{"compound": "Al3Sc (scandium trialuminide)", "space_group": "Pm-3m", "system": "unsupported nanowire of diameter 0.95 nm with its axis along [110], made, longitudinal transport at 300 K, one 24-atom Al18Sc6 unit per period", "method": "PBEsol on rescaled r²SCAN geometries", "remark": "not checked against measurements", "ballistic conductance G with a rigid -0.2 eV shift of the Fermi level [G₀]": 3.80, "ballistic conductance G with a rigid -0.1 eV shift of the Fermi level [G₀]": 5.77, "ballistic conductance G with a rigid +0.1 eV shift of the Fermi level [G₀]": 3.48, "ballistic conductance G with a rigid +0.2 eV shift of the Fermi level [G₀]": 3.99}
{"compound": "Rh (rhodium metal)", "space_group": "Fm-3m", "system": "unsupported nanowire of diameter 1.06 nm with its axis along [111], made, periodic cell of 42 atoms, current parallel to the wire, at 300 K", "method": "r2SCAN meta-GGA", "remark": "not checked against measurements; magnetic here, unlike the bulk, perhaps spuriously; functionals differ widely on its moments; the k-mesh may miscount a channel", "ballistic Landauer conductance [G₀]": 4.76, "ballistic Landauer conductance per cross-sectional area G/A [×10¹⁵ S/m²]": 0.421, "ballistic conductance per unit area relative to bulk": 0.190, "σ/σ_bulk (same constant τ)": 0.0368, "G↑/(G↑ + G↓) in the ballistic limit (↑ = majority spin) [%]": 50}